Computed values

When the 193Ir Mössbauer parameters of monoclinic IrCo<sub>2</sub>Sr<sub>3</sub>O<sub>9</sub> in #5 is calculated with DFT (r2SCAN), the isomer shift (IS) at the Ir site relative to Ir metal is 0.73 mm/s.